First-principles data

crystal	theory	remark	N2 migration barrier standard deviation (lowest single hop per site, over sites next to voids, defect charge 0) [eV]
N2 molecule at an interstitial site in amorphous InGaZnO with an In:Ga:Zn ratio of 1:2:1	DFT (r2SCAN)	a learned potential made the glass; not checked against measurements; a lower hop is often missed; one hop doesn't show how mobile it is	0.85